{"compound": "Pt1 V1", "space_group": "P4/mmm", "method": "PET-OMAD-S (machine-learned potential)", "elastic constant C44 [GPa]": 173.1, "νH": 0.246, "longitudinal wave velocity of the polycrystalline aggregate [km/s]": 5.575, "isotropic aggregate VS [km/s]": 3.235, "ΘD (elastic) [K]": 446.1}